{"compound": "EtSH adsorbed on amorphous SiO2 with 4.1 F per nm²", "system": "undissociated, 0.69 molecules/nm²", "method": "HSE06-D3//r²SCAN+rVV10", "remark": "not checked against measurements; one small patch, and a learned potential made the glass; the surface is metastable, as it has a lower form", "adsorption energy, negative when adsorption is favourable [eV]": -0.53}